Formula	Space group	Theory	Nearest neighbours (C–N) [Å]	Nearest neighbours (Pt–C) [Å]	Nearest neighbours (Pt–Cl) [Å]	Nearest neighbours (K–N) [Å]
K₂Pt(CN)₄Cl₂	P2₁/c	r2SCAN	1.16	2.00	2.36	2.84